Computed values

With r2SCAN+rVV10, we obtain for Ge2SiC [P-6m2] an electronic DOS in a window of about ±0.2 eV centered on the Fermi energy of 0.175 states/eV per atom and a mean magnitude of the group velocity on the Fermi surface of 3.482 10⁵ m/s.
Calculations on Heusler LiAg₂In (uniaxially strained by +2% along [111]) with SCAN yield an electronic DOS in a window of about ±0.2 eV centered on the Fermi energy of 0.268 states/eV per atom and a mean magnitude of the group velocity on the Fermi surface of 12.82 10⁵ m/s.
Calculations on face-centered cubic Nb with GGA-PBE yield an electronic DOS in a window of about ±0.2 eV centered on the Fermi energy of 1.521 states/eV per atom and a mean magnitude of the group velocity on the Fermi surface of 4.930 10⁵ m/s.
Calculations on Pr2CuO4 [I4/mmm] with GGA-PBE yield an electronic DOS in a window of about ±0.2 eV centered on the Fermi energy of 2.762 states/eV per atom, a spin polarisation near the Fermi level of 97.50 % and a maximum spin magnetic moment on a single atom of 1.738 μB. As measured, Pr2CuO4 (I4/mmm) has an ordered moment of 0.4 μB (for Cu, neutron scattering).